Within HSE, Ga<sub>6</sub>NP<sub>4</sub>As (R3) is found to have a m<sub>e</sub>* of 0.13 m₀.
Within r²SCAN, SnPtS<sub>4</sub> (Imma) is found to have a m<sub>e</sub>* of 0.45 m₀.
H6O2ICl (R3m) was studied in r²SCAN+rVV10, where its m<sub>e</sub>* equals 0.36 m₀.
Within HSE, AgInTe2O8 (C2/m) is found to have a m<sub>e</sub>* of 0.42 m₀.